Calculated properties

Within MACE-MPA-0 (machine-learned potential), AlGa2ScO6 (space group R3) (uniaxial strain ∥ [11-20]: +1%) is found to have an energy relative to the unstrained structure of 0.774 meV per atom and an axial stress under uniaxial loading (tensile positive) of 2.459 GPa. ZrHfCN (space group P2/m) (uniaxial strain ∥ [001]: -1%) was studied in rev-vdW-DF2, where its atomic volume equals 12.2 A^3/atom. Within GGA-PBE, Pt2CoSi6 (space group I4/mmm) (strained +2.25% in shear between [100] and [001]) is found to have a density of states within about 0.2 eV of the Fermi energy of 0.170 states/eV per atom, an energy relative to the unstrained structure of 1.172 meV per atom and a shear component of the stress tensor of 1.129 GPa. hcp Cd (space group P63/mmc) (+0.75% uniaxial strain along [11-20]) was studied in GGA-PBE, where its density of states within about 0.2 eV of the Fermi energy equals 0.313 states/eV per atom, its mean Fermi speed equals 11.77 10⁵ m/s, its energy relative to the unstrained structure equals 0.103 meV per atom and its axial stress under uniaxial loading (tensile positive) equals 0.142 GPa. Within PW91, TiHfGe2 (space group Cmmm) ((100) in-plane biaxial strain of +1.5%) is found to have a density of states within about 0.2 eV of the Fermi energy of 0.459 states/eV per atom. SnCdCa2Cl8 (space group P4mm) was studied in PBE+D3(BJ), where its calculated E_g equals 1.91 eV. Within MACE-MPA-0 (machine-learned potential), Al2ZnGeO6 (space group P-6m2) is found to have an atomic volume of 11.0 A^3/atom. AuCsSe (space group Cmcm) ((001) in-plane biaxial strain of +1.5%) was studied in GGA-PBEsol, where its longest Se–neighbour distance in the first coordination sphere equals 2.423 angstrom and its strain along the (001) plane normal equals -1.079 %. Ge3SiO8 (space group C2/m) was studied in HSE06@PBE, where its calculated lowest direct bandgap equals 4.290 eV. Hf3NbO8 (space group P-4m2) (-1.6% biaxial strain in the (110) plane) was studied in r²SCAN, where its atomic volume equals 10.6 A^3/atom. Ga2InP2Sb (space group P3m1) was studied in LDA (remark: without LO-TO splitting), where its maximum zone-center phonon frequency (no LO-TO splitting) equals 362 cm^-1. Within PBE+U, tetragonal hafnium oxide (remark: without LO-TO splitting) is found to have a maximum zone-center phonon frequency (no LO-TO splitting) of 660 cm^-1. In the lab, HfO2 (monoclinic, P21/c) shows a highest zone-centre phonon of 774 cm⁻¹ (highest Raman-active mode, Raman spectroscopy). Within SevenNet-l3i5 (machine-learned potential), 51R-silicon carbide is found to have an E_form of -0.27 eV per atom. When SiC (phase not stated) is measured, the formation enthalpy is -65.3 kJ/mol (298 K, marked uncertain). Within GGA-PBE, a 2D sheet of BiSbS3 (lattice parameters set to BiSbSe3 values) (remark: doubtful) is found to have an IP of 6.25 eV. Within rVV10, ReWS3Se (space group P3m1) is found to have a mass density of 7.881 g/cm^3, a ⟨d_NN⟩ of 2.455 angstrom, a lattice parameter a of 3.251 angstrom, a c lattice constant of 25.10 angstrom and a ⟨d_NN⟩ (Re site, 6-fold coordination) of 2.462 angstrom. Within GGA-PBE, Pb2TeS (space group P4/mmm) (strained +5.4% in shear between [110] and [001]) is found to have a lowest Γ-point phonon frequency excluding acoustic modes (imaginary reported as negative) of -100.5 cm^-1.